La₄N₃ in R-3m
functional: r2SCAN+rVV10
log moment slope with log volume: -1.45
hydrostatic bulk modulus: 73.3 GPa

Pt₆MnGe in P4/mmm
functional: DFT-r2SCAN
log moment slope with log volume: 0.29
hydrostatic bulk modulus: 226 GPa

Ta6VPt in Pm-3
functional: DFT-r2SCAN
log moment slope with log volume: 6.18
hydrostatic bulk modulus: 220 GPa

Co₄Tb₂Ba₂O₁₁ in P2
functional: r2SCAN+U
remark: 4f moments left out
log moment slope with log volume: 0.45
hydrostatic bulk modulus: 151 GPa

AlAu₂La₂ in C2/m
functional: DFT-r2SCAN
log moment slope with log volume: 3.09
hydrostatic bulk modulus: 70.2 GPa

CoMoBaP₂ in I-4m2
functional: DFT-r2SCAN
log moment slope with log volume: 0.96
hydrostatic bulk modulus: 84.1 GPa

TiTa4 in R-3m
functional: DFT-r2SCAN
log moment slope with log volume: 9.93
hydrostatic bulk modulus: 179 GPa

RhBaO₃ in P6₃/mmc
functional: DFT-r2SCAN
log moment slope with log volume: 0.27
hydrostatic bulk modulus: 91.5 GPa

Al₁₁FeLa in C2/m
functional: DFT-r2SCAN
log moment slope with log volume: 2.65
hydrostatic bulk modulus: 85.0 GPa

VNiAl in Cmcm
functional: DFT-r2SCAN
log moment slope with log volume: 5.41
hydrostatic bulk modulus: 156 GPa

ZnSc₄ in I4/mmm
functional: DFT-r2SCAN
log moment slope with log volume: 0.03
hydrostatic bulk modulus: 62.8 GPa

RhY₂Si₂ in C2/m
functional: DFT-r2SCAN
log moment slope with log volume: 0.09
hydrostatic bulk modulus: 109 GPa